Computed values

Crystal	System	Method	Remark	Thermochemical threshold energy at 0 K [eV]
gas-phase ion-pair formation e⁻ + SiH2MeCl → SiHMeCl⁺ + H⁻ + e⁻	-	PBE0-D3(BJ)//ωB97X-D3(BJ)	not checked against measurements	10.45
gas-phase dissociative ionization e⁻ + InCl2(OMe) → InCl2⁺ + OCH3 + 2 e⁻	-	PBE0-D3(BJ)//ωB97X-D3(BJ)	not checked against measurements	10.78
gas-phase DI channel e⁻ + ReO$_{2}$F$_{3}$ → 2e⁻ + ReO$_{2}$F$_{2}$⁺ + F	-	ωB97M-V//ωB97X-D3(BJ)	not checked against measurements	13.45
gas-phase dissociative ionization e⁻ + TaF5(NCMe) → TaF4(NCMe)⁺ + F + 2 e⁻	NCMe: acetonitrile	B2GP-PLYP-D3(BJ)//ωB97X-D3(BJ)	not checked against measurements	12.29
gas-phase dissociative ionization e⁻ + Mo(O)Et → MoO + C2H5⁺ + 2 e⁻	-	ωB97M-V//ωB97X-D3(BJ)	not checked against measurements	10.70
gas-phase ion-pair formation e⁻ + Nb(NtBu)H → Nb(NtBu)⁺ + H⁻ + e⁻	-	B2GP-PLYP-D3(BJ)//ωB97X-D3(BJ)	not checked against measurements	8.69
gas-phase ion-pair process e⁻ + ZrF(OH)$_{2}$ → ZrF(OH)⁺ + OH⁻ + e⁻	-	ωB97M-V//ωB97X-D3(BJ)	not checked against measurements	10.63
dissociative attachment of a free electron to ZrF(OH)$_{2}$ (gas phase, products Zr(OH)$_{2}$⁻ and F)	-	PBE0-D3(BJ)//ωB97X-D3(BJ)	not checked against measurements	6.37
dissociative (e,2e) ionization of gas-phase Mo(CO)4(OH2) to CO⁺ and neutral Mo(CO)3(OH2)	-	r²SCAN-D4//ωB97X-D3(BJ)	not checked against measurements	15.54
the gas-phase dissociative ionization e⁻ + Ru(CO)(PMe3) → Ru(CO)⁺ + PMe3 + 2 e⁻	-	B2GP-PLYP-D3(BJ)//ωB97X-D3(BJ)	not checked against measurements; a ground state's spin is unsure	9.95
CH$_{3}$ + Cl⁺ + 2e⁻ channel in the electron ionization of gas-phase CH$_{3}$Cl	-	PBE0-D3(BJ)//ωB97X-D3(BJ)	-	16.51
gas-phase dissociative electron attachment e⁻ + TiCl3(NEtMe) → TiCl3⁻ + NEtMe	-	r²SCAN-D4//ωB97X-D3(BJ)	not checked against measurements	1.34
loss of Cl⁻ from RhClBr$_{2}$ on gas-phase electron attachment to leave neutral RhBr$_{2}$	-	B2GP-PLYP-D3(BJ)//ωB97X-D3(BJ)	not checked against measurements; a ground state's spin is unsure	-1.01
gas-phase electron-impact dissociative ionization As(CF$_{3}$) + e⁻ → CF$_{3}$⁺ + As + 2e⁻	-	B2GP-PLYP-D3(BJ)//ωB97X-D3(BJ)	not checked against measurements	11.33
dissociative electron ionisation of isolated W(CO)$_{5}$(NH$_{3}$) (products: W(CO)$_{4}$(NH$_{3}$), CO⁺, 2 e⁻)	-	r²SCAN-D4//ωB97X-D3(BJ)	not checked against measurements	15.80
dissociative attachment of a free electron to RuFCl$_{3}$ (gas phase, products RuFCl$_{2}$⁻ and Cl)	-	r²SCAN-D4//ωB97X-D3(BJ)	not checked against measurements; a ground state's spin is unsure	-0.66
gas-phase dissociative ionization e⁻ + PMe2(NHtBu) → PMe2 + NHtBu⁺ (rearranged) + 2 e⁻	-	B2GP-PLYP-D3(BJ)//ωB97X-D3(BJ)	not checked against measurements	8.11
gas-phase dissociative electron attachment e⁻ + MeCp → C5H4 (SMILES [C]1C=CC=C1) + CH3⁻	parent molecule: methylcyclopentadienyl radical	ωB97M-V//ωB97X-D3(BJ)	not checked against measurements	4.49
gas-phase DI channel e⁻ + NH$_{2}$OH → 2e⁻ + H$_{2}$NO⁺ + H	parent molecule: hydroxylamine	ωB97M-V//ωB97X-D3(BJ)	-	12.34
gas-phase ion-pair formation e⁻ + ZrCl3(SMe) → ZrCl3⁺ + SMe⁻ + e⁻	-	ωB97M-V//ωB97X-D3(BJ)	not checked against measurements	9.60
the gas-phase ion-pair formation e⁻ + SiHMeCl2 → SiHCl2⁻ + CH3⁺ + e⁻	-	ωB97M-V//ωB97X-D3(BJ)	not checked against measurements	11.33
the gas-phase dissociative electron attachment e⁻ + Ni(PF3)4 → Ni(PF3)3 + PF3⁻	-	B2GP-PLYP-D3(BJ)//ωB97X-D3(BJ)	not checked against measurements	2.35
the gas-phase dissociative ionization e⁻ + SiClBr2 → SiClBr⁺ + Br + 2 e⁻	-	PBE0-D3(BJ)//ωB97X-D3(BJ)	not checked against measurements	11.62
the gas-phase dissociative electron attachment e⁻ + CF3COOH → CF3CO2⁻ + H	parent molecule: trifluoroacetic acid	ωB97M-V//ωB97X-D3(BJ)	not checked against measurements	0.40
gas-phase dissociative electron attachment e⁻ + ZrCpMe3 → ZrCpMe2⁻ + CH3	-	r²SCAN-D4//ωB97X-D3(BJ)	not checked against measurements; a ground state's spin is unsure	2.64
the gas-phase dissociative electron attachment e⁻ + Hf(OH)3 → Hf(OH)2⁻ + OH	-	ωB97M-V//ωB97X-D3(BJ)	not checked against measurements	5.23
gas-phase dissociative electron attachment e⁻ + AlMe(NH2)2 → Al(NH2)2 + CH3⁻	-	r²SCAN-D4//ωB97X-D3(BJ)	not checked against measurements	3.48
gas-phase DEA channel InCl$_{3}$(AsH$_{3}$) + e⁻ → InCl$_{3}$⁻ + AsH$_{3}$	-	B2GP-PLYP-D3(BJ)//ωB97X-D3(BJ)	not checked against measurements	-1.74
SiBr + F⁺ + 2e⁻ channel in the electron ionization of gas-phase SiFBr	-	CCSD(T)//ωB97X-D3(BJ)	not checked against measurements	23.58
gas-phase dissociative ionization e⁻ + GaCl2(OSiMe3) → GaCl2⁺ + OSiMe3 + 2 e⁻	-	B2GP-PLYP-D3(BJ)//ωB97X-D3(BJ)	not checked against measurements	12.69
loss of Cl⁻ from GaCl(PH$_{3}$) on gas-phase electron attachment to leave neutral Ga(PH$_{3}$)	-	B2GP-PLYP-D3(BJ)//ωB97X-D3(BJ)	not checked against measurements	1.15
gas-phase DI channel e⁻ + SnH$_{2}$(OH$_{2}$) → 2e⁻ + SnH(OH$_{2}$)⁺ + H	-	CCSD(T)//ωB97X-D3(BJ)	not checked against measurements	8.96